DFT results

compound & space group & theory & r2SCAN resistivity of a square wire of width 8 nm at room temperature [μΩ cm] \\
\hline
Ni$_{2}$ZrSi$_{2}$ & #139 & r²SCAN & 16.6 \\
Ga$_{3}$KGe & #107 & r²SCAN & 72.8 \\
thorium beryllium hydride (ThBe$_{2}$H$_{2}$) & P$\bar{3}$m1 & r²SCAN & 71.6 \\
LaNiGe3 & I4mm & r²SCAN & 24.4 \\
Zr$_{3}$C & #194 & r²SCAN & 55.1 \\
In$_{2}$Pd & #225 & r²SCAN & 16.2 \\
AlGaZnZr & #47 & r²SCAN & 26.2 \\
PbPdLi$_{2}$ & #216 & r²SCAN & 23.6 \\
NbN & #189 & r²SCAN & 33.6 \\
Sc3TcAg2 & P4/mmm & r²SCAN & 19.5 \\
Au$_{2}$LaLiP$_{2}$ & #164 & r²SCAN & 157.7 \\
Zr$_{2}$SiAs$_{3}$ & #115 & r²SCAN & 43.0 \\
Li2ZnAl & F-43m & r²SCAN & 17.7 \\
Ti3TcH4 & P4/mmm & r²SCAN & 41.7 \\
SrPd3Be2 & P6/mmm & r²SCAN & 8.5 \\
AgCa & #63 & r²SCAN & 16.2 \\